Within rev-vdW-DF2, an ordered monolayer of the thiol C12H10S (R-SH → RS* + ½ H2, R = biphenyl-4-yl) on Cu(100) (clean surface) (5.26 × 10¹⁴ molecules/cm², 2 per cell) (remark: not checked against measurements) is found to have a surface work function prior to functionalisation of 4.81 eV.